The V_Ta–He complex in tantalum mononitride (TaN) [P-6m2, no. 187] (He with 6 N and 8 Ta neighbors) was studied in PBEsol on rescaled r2SCAN geometries (remark: not checked against measurements), where its ZPE-uncorrected E_bind(He_i–vacancy) with attraction taken as positive equals 3.92 eV and its trapping energy of interstitial helium at the vacancy (positive if trapping is favourable, including r2SCAN zero-point energy) equals 3.99 eV. Within r2SCAN on rescaled RPBE geometries, He at a vacancy trap site in nickel (Ni) [Fm-3m, no. 225] (FM state, He 12-fold coordinated to Ni) (remark: not checked against measurements; this functional tends to overestimate metals' moments) is found to have a ZPE-uncorrected E_bind(He_i–vacancy) with attraction taken as positive of 2.79 eV and a He–vacancy binding energy (relative to interstitial He, positive for attraction, including RPBE zero-point energy) of 2.79 eV. Within PBEsol on rescaled r2SCAN geometries, He at a vacancy trap site in iridium (Ir) [Fm-3m, no. 225] (He at a site neighboring 12 Ir) (remark: not checked against measurements) is found to have a ZPE-uncorrected E_bind(He_i–vacancy) with attraction taken as positive of 5.02 eV and a trapping energy of interstitial helium at the vacancy (positive if trapping is favourable, including r2SCAN zero-point energy) of 5.03 eV. Within r2SCAN+rVV10 on rescaled r2SCAN geometries, He at a vacancy trap site in copper (Cu) [Fm-3m, no. 225] (He at a site neighboring 12 Cu) (remark: not checked against measurements) is found to have a ZPE-uncorrected E_bind(He_i–vacancy) with attraction taken as positive of 2.69 eV and a trapping energy of interstitial helium at the vacancy (positive if trapping is favourable, including r2SCAN zero-point energy) of 2.70 eV.